We ran MACE-MPA-0 (machine-learned potential) on Ni2 Si1 Zn3 (Fd-3m, cubic) and found that its atomic volume is 12.8 Å³ per atom.
We ran GGA-PBE on Co2 Ru1 Si6 (P-3m1, trigonal) (10 GPa) and found that its lattice parameter a is 3.737 angstrom, its c-axis lattice parameter is 9.596 angstrom, its theoretical density is 5.545 g/cm3, its mean nearest-neighbor separation is 2.269 angstrom, its d_min(Si–first shell) is 2.218 angstrom and its maximum first-shell bond length around silicon is 2.648 angstrom.
We ran GGA-PBEsol on Ga1 In3 Se2 Te2 (C2, monoclinic) and found that its E_f is -0.34 eV per atom.
When Hf2 O8 Si1 Sn1 (Imm2, orthorhombic) is calculated with HSE06@PBE, the theoretical smallest direct gap is 4.369 eV.
We ran GGA-PBEsol on ordered Sc0.8Al0.2N (Immm, orthorhombic) ((001)-plane biaxial strain: +4.5%) and found that its atomic volume is 11.5 Å³ per atom.
We ran optB86b-vdW on HfZrN (Cmmm) (-2% uniaxial strain along [010]) and found that its theoretical band gap is 0.00 eV.
We ran GGA-PBEsol on ordered NiGe0.25Si0.75 (R3, rhombohedral) ((0001)-plane biaxial strain: -2.4%) and found that its average DOS within approximately ±0.2 eV of the Fermi level is 0.406 states/eV per atom.
We ran GGA-PBE on Co3 Ni1 Si8 (I4/mmm, tetragonal) (under uniaxial strain of +1.5% in the [110] direction) and found that its average strain perpendicular to the loading direction is -0.452 %.